r²SCAN predicts that Al4Au3CuSr2 (space group No. 115) has an occupation n_3d per Cu atom of 9.8, an occupied Cu 3d band center relative to the Fermi level of -3.19 eV, an occupation n_5d per Au atom of 9.6, an occupied Au 5d band center relative to the Fermi level of -5.42 eV, an occupation n_3p per Al atom of 2.5 and an occupied Al 3p band center relative to the Fermi level of -2.83 eV.
r²SCAN gives IrCu2 (space group P-3m1) an occupation n_5d per Ir atom of 8.0, an occupied Ir 5d band center relative to the Fermi level of -3.41 eV, an occupation n_3d per Cu atom of 9.8 and an occupied Cu 3d band center relative to the Fermi level of -2.78 eV.
r²SCAN gives Pt2HfSc3 (space group No. 26) an occupation n_3d per Sc atom of 1.9, an occupied Sc 3d band center relative to the Fermi level of -1.95 eV, an occupation n_5d per Hf atom of 3.0, an occupied Hf 5d band center relative to the Fermi level of -2.20 eV, an occupation n_5d per Pt atom of 8.9 and an occupied Pt 5d band center relative to the Fermi level of -3.99 eV.
r²SCAN gives Fe4CoNi (space group C2/m) an occupation n_3d per Fe atom of 6.7, an occupied Fe 3d band center relative to the Fermi level of -3.11 eV, an occupation n_3d per Co atom of 7.8, an occupied Co 3d band center relative to the Fermi level of -2.91 eV, an occupation n_3d per Ni atom of 8.8 and an occupied Ni 3d band center relative to the Fermi level of -2.91 eV.
r²SCAN gives PdRhHf4 (space group No. 65) an occupation n_5d per Hf atom of 3.0, an occupied Hf 5d band center relative to the Fermi level of -1.90 eV, an occupation n_4d per Rh atom of 8.3, an occupied Rh 4d band center relative to the Fermi level of -2.99 eV, an occupation n_4d per Pd atom of 9.2 and an occupied Pd 4d band center relative to the Fermi level of -4.00 eV.
r²SCAN predicts that Pd7As2Se2 (space group No. 12) has an occupation n_4p per Se atom of 4.3 and an occupied Se 4p band center relative to the Fermi level of -4.18 eV.
r²SCAN predicts that AlEuB3O7 (space group No. 67) has an occupation n_5d per Eu atom of 0.7, a Eu 5d-band center vs. VBM (occupied states) of -7.52 eV, an occupation n_4f per Eu atom of 7.0, a Eu 4f-band center vs. VBM (occupied states) of -0.15 eV, an occupation n_3p per Al atom of 0.7 and an Al 3p-band center vs. VBM (occupied states) of -9.13 eV.
r²SCAN+rVV10 gives Na3Y2TiTe6 (space group C2/m) an occupation n_4d per Y atom of 1.9, an occupation n_3d per Ti atom of 2.6, a Ti 3d-band center vs. VBM (occupied states) of -1.65 eV, an occupation n_5s per Te atom of 1.8, a Te 5s-band center vs. VBM (occupied states) of -10.76 eV and an occupation n_5p per Te atom of 4.8.
r²SCAN+rVV10 predicts that CdZnSe2 (space group Cm) has an occupation n_4d per Cd atom of 10, a Cd 4d-band center vs. VBM (occupied states) of -7.98 eV, an occupation n_3d per Zn atom of 10, a Zn 3d-band center vs. VBM (occupied states) of -6.38 eV, an occupation n_4p per Se atom of 5.2 and a Se 4p-band center vs. VBM (occupied states) of -2.30 eV.
r²SCAN predicts that Sn2Ni2ZrSc (space group No. 160) has an occupation n_3d per Sc atom of 1.8, an occupied Sc 3d band center relative to the Fermi level of -1.56 eV, an occupation n_4d per Zr atom of 3.0, an occupied Zr 4d band center relative to the Fermi level of -1.79 eV, an occupation n_3d per Ni atom of 8.9 and an occupied Ni 3d band center relative to the Fermi level of -1.67 eV.
r²SCAN predicts that Pt2MgYP2 (space group No. 194) has an occupation n_4d per Y atom of 2.2, an occupied Y 4d band center relative to the Fermi level of -3.25 eV, an occupation n_5d per Pt atom of 9.0, an occupied Pt 5d band center relative to the Fermi level of -4.08 eV, an occupation n_3p per P atom of 3.9 and an occupied P 3p band center relative to the Fermi level of -4.27 eV.
r²SCAN predicts that Ru3Fe (space group No. 59) has an occupation n_3d per Fe atom of 6.6, an occupied Fe 3d band center relative to the Fermi level of -3.15 eV, an occupation n_4d per Ru atom of 7.2 and an occupied Ru 4d band center relative to the Fermi level of -3.21 eV.